At the r²SCAN level, K2P2O5 in P-1, No. 2 shows an enthalpy of formation of -2.29 eV per atom.

According to r²SCAN, ZnAg2Tm in Fm-3m, No. 225 has an atomic volume of 18.8 Å3/atom.

At the an independent-particle absorption spectrum (r²SCAN, shifted to HSE06's gap) level, SnP2Se6 in R3, No. 146 (remark: by direct transitions alone, 0.27 eV above the indirect gap) shows an absorption onset (α = 1 μm⁻¹) of 1.44 eV.

At the HSE level, Al2InRbTe4 in I422, No. 97 shows a theoretical band gap of 2.64 eV.

At the r²SCAN level, RbNaSnF6 in Pbcn shows an optical dielectric constant of 2.00.

At the an optimally tuned hybrid (PBE-based) level, alpha-PbO in P4/nmm shows an optimally tuned short-range exact-exchange fraction of 17.1 % and a quadratic spread of the Wannier function used to tune the functional of 1.72 Å².

According to r²SCAN+rVV10, MoCs2O2S2 in C2/c, No. 15 has an atomic volume of 27.5 Å3/atom.

According to r²SCAN, Chevrel phase Mo6LuS8 has a square root of the Fermi-surface average of v_F² of 2.11 10⁵ m/s and a plasma energy ratio max(ħω_p)/min(ħω_p) of 2.11.

At the r²SCAN level, double perovskite NbScBa2O6 in Fm-3m, No. 225 (window: 120 450) shows a frequency of the most intense Raman mode in the 120–450 cm⁻¹ range of 400 cm^-1, a scattering efficiency S of the strongest band at Raman shifts from 120 to 450 cm⁻¹ of 68.3 10⁻⁹ per cm and steradian, a differential Raman cross-section per unit volume summed over all non-LO lines between 120 and 450 cm⁻¹ of 68.3 10⁻⁹ per cm and steradian, an integrated intensity of the dominant Raman line in the 120 to 450 cm⁻¹ window normalised to the sum over all lines above 50 cm⁻¹ (LO lines excluded) of 27 % and a maximum phonon frequency ω_max at the Gamma point (no NAC) of 794 cm^-1.

According to r²SCAN+rVV10, KBr3 (potassium tribromide) in Pbcn, No. 60 has an enthalpy of formation of -0.99 eV per atom.

At the r²SCAN level, BaB2O4 (barium metaborate) in R3c, No. 161 shows a theoretical E_g^dir of 5.53 eV.

At the DD-r²SCANH with spin-orbit coupling level, NaBa2BO3F2 in P-421m, No. 113 shows an excess of the smallest direct bandgap over the fundamental bandgap at the DD-r2SCANH level of 0.00 eV.